First-principles data

## K2ThCu2S4 (space group C2/m), +1.5% biaxial strain in the (100) plane
r2SCAN meta-GGA results
remark: without LO-TO splitting
highest zone-center phonon: 310 cm-1

## tetragonal SnPdCa2 (space group P4/mmm)
r2SCAN+SOC results
calculated band gap: 0.00 eV

## tetragonal In3AlTe4 (space group I422)
PET-OMat-S (machine-learned potential) results
remark: doubtful: the cell and its end members may not have kept one structure
energy of mixing from InTe and AlTe in the I4/mcm structure: 92.63 meV/atom

## monoclinic InAlGa2As3Sb (space group Cm), -1% biaxial strain in the (100) plane
r2SCAN meta-GGA results
remark: without LO-TO splitting
highest zone-center phonon: 365 cm-1